Computed values

Task: estimate the r²SCAN result for D022 Al₃Zr.
Answer: room-temperature resistivity 11 μΩ cm

Q: What does r²SCAN give for hexagonal B₃MoRu (space group P6₃mc)?
A: The volumetric mass density is 7.79 g/cm³, the formation energy with respect to competing phases is 136 meV atom⁻¹, the crystal binding energy relative to isolated atoms is 6.38 eV per atom and the total DOS at the Fermi energy is 0.23 per eV per atom.

Task: estimate the r²SCAN, from the Fermi surface result for triclinic CoCu₁₇Ni₂Zr₁₄ (space group P1).
Answer: mean free-carrier plasma frequency ωpl 1.28 eV

Q: What does r²SCAN+rVV10 give for monoclinic KP₂SbSe₆ (space group P2₁)?
A: The E_f is -0.4 eV per atom.